Computed values

- m-HfO$_2$, Hf interstitial, net magnetization 1 μB (q = +1), 0 μB (q = 0), metastable geometry for q = 0: HSE06 (remark: the host also self-traps holes; such energies were too low in their lab check) E$_{em}$ for hole capture at q = 0 (vertical, if radiative) 4.12 eV, Franck-Condon photoionization energy for hole release from charge +1 5.52 eV
- β-Si$_3$N$_4$, substitutional Bi impurity at the Si site, net magnetization 1 μB (q = 0), 0 μB (q = -1), metastable geometry for q = -1: HSE06 (remark: one charge is never the lowest (negative U); such energies were too low in their lab check) vertical emission energy for radiative electron capture at charge state 0 2.13 eV, vertical electron photoionization energy of the defect in charge state -1 3.98 eV, E$_{em}$ for hole capture at q = -1 (vertical, if radiative) 1.79 eV, Franck-Condon photoionization energy for hole release from charge 0 3.63 eV
- wurtzite GaN, substitutional B impurity at the Ga site complexed with a Ga vacancy defect, spin magnetic moments of 2 and 3 μB in charge states +1 and 0, respectively: HISS (remark: the same atoms are lower as another defect; may be a broken-symmetry spin state; the spin is unsure; such values missed their lab check) vertical emission energy for radiative electron capture at charge state +1 2.13 eV, vertical electron photoionization energy of the defect in charge state 0 3.48 eV, E$_{em}$ for hole capture at q = 0 (vertical, if radiative) 0.58 eV, Franck-Condon photoionization energy for hole release from charge +1 1.92 eV
- 4H-SiC (P6$_3$mc, #186), interstitial B, spin magnetic moments of 1 and 0 μB in charge states +2 and +1, respectively: HSE06 (remark: such energies were too low in their lab check) vertical emission energy for radiative electron capture at charge state +2 1.19 eV, vertical electron photoionization energy of the defect in charge state +1 2.25 eV, E$_{em}$ for hole capture at q = +1 (vertical, if radiative) 0.89 eV, Franck-Condon photoionization energy for hole release from charge +2 1.95 eV
- m-ZrO$_2$, substitutional Mo impurity at the Zr site, spin magnetic moments of 1 and 2 μB in charge states +1 and 0, respectively: HSE06 (remark: the host also self-traps holes; such energies were too low in their lab check) E$_{em}$ for hole capture at q = 0 (vertical, if radiative) 1.69 eV, Franck-Condon photoionization energy for hole release from charge +1 3.74 eV
- diamond cubic Si, substitutional As complexed with interstitial C, net magnetization 0 μB (q = +1), 1 μB (q = 0), metastable geometry for q = 0: HISS (remark: such values missed their lab check) vertical emission energy for radiative electron capture at charge state +1 0.38 eV, vertical electron photoionization energy of the defect in charge state 0 0.60 eV, E$_{em}$ for hole capture at q = 0 (vertical, if radiative) 0.82 eV, Franck-Condon photoionization energy for hole release from charge +1 1.04 eV
- beta-Ga$_2$O$_3$, interstitial C, net magnetization 1 μB (q = +1), 0 μB (q = 0), metastable geometry for q = +1: r²SCAN (remark: one charge is never the lowest (negative U); the host also self-traps holes; such energies were too low in their lab check) E$_{em}$ for hole capture at q = 0 (vertical, if radiative) 0.97 eV
- alpha-Ge, substitutional Cr, spin magnetic moments of 2 and 3 μB in charge states 0 and -1, respectively: HISS (remark: may be a broken-symmetry spin state; such values missed their lab check) vertical emission energy for radiative electron capture at charge state 0 0.48 eV, vertical electron photoionization energy of the defect in charge state -1 0.75 eV, E$_{em}$ for hole capture at q = -1 (vertical, if radiative) 0.31 eV, Franck-Condon photoionization energy for hole release from charge 0 0.58 eV